AlTa (space group P4/nmm, tetragonal) | DFT-r2SCAN | resistivity from phonons at 300 K (in the basal plane) 18.51 μΩ cm | resistivity from phonons at 300 K (along c) 28.80 μΩ cm | electron-phonon coupling constant λ 0.508 | electrons' mean free path at 300 K 5.654 nm; vs observed: AlTa (phase not stated): resistivity = 27 μΩ cm